Calculated properties

compound; symmetry; case; functional; remark; result
monoclinic AuScCaTe3; P21/m; (110) slab, 10.9 Å thick layer; HISS; -; computed lowest direct band-gap energy E_dir 1.804 eV
orthorhombic CrW2; Cmcm; (001) slab, 8.7 Å thick layer; DFT (LDA); -; density of states within about 0.2 eV of the Fermi energy 0.972 states/eV per atom
orthorhombic ZnMgS2; Pnma; (010) slab, 7.3 Å thick layer; DFT (PBEsol); doubtful: the cells may differ in a second way, such as a distortion that only some of them made, so their differences needn't come from the stated change; EA 3.37 eV
Li2KSb; -; (010) film, ~14 Å thick, indexed on the ordered crystal's axes, outermost Li replaced by In; HISS+SOC; -; EA 3.27 eV
Ag2CuAl2; R-3m; (10-11) surface, 4.9 Å film; DFT (r2SCAN); -; workfunction 4.31 eV
HfCoSi; Pnma; (010) surface, 3.8 Å film; PET-OMat-S (machine-learned potential); -; γ_surf 2.25 J m⁻²
Mg2HgZnSe4; I-42m; (100) surface, 5.9 Å film; PET-OMat-S+D3(BJ) (machine-learned potential); -; γ_surf 0.97 J m⁻²
rhombohedral Sn2Pb3Se5; R-3m; -; hybrid DFT (HSE06); -; computed lowest direct band-gap energy E_dir 0.343 eV
hexagonal YMg6Ca; P-6m2; neutral v_Mg (site 2 of 2), 48-atom supercell, elemental reference states; DFT (r2SCAN); -; ΔEf 1.08 eV
tetragonal Nb3Ti4; I4/mmm; (001) slab, 11.1 Å thick layer; MACE-MPA-0 (machine-learned potential); -; γ_surf 2.32 J m⁻²
monoclinic Al4CuPt; C2/m; (001) slab, 7.0 Å thick layer; DFT (r2SCAN); -; "⟨dNN⟩ 2.454 Å; distance between the top and bottom atomic planes of the slab 5.781 Å; minimum interatomic distance 2.420 Å"
tetragonal Pt2Si; -; -; mBEEF; -; density of states within about 0.4 eV of the Fermi energy 0.273 states/eV per atom
HgMg2ZnTe4; Pmm2; -; hybrid DFT (HSE06); -; E_form -0.73 eV atom⁻¹
orthorhombic CsO; Cmce; (110) slab, 15.9 Å thick layer; r2SCAN+D4; -; computed energy band gap 1.59 eV
Tl3Cd2I7; Pbam; (010) surface, 22.1 Å film; DFT (PBEsol); -; VBM depth below vacuum 5.66 eV
Sc3CuZn3Si2; P-62m; (10-10) surface, 22.1 Å film; r2SCAN+D3(BJ); -; workfunction 3.44 eV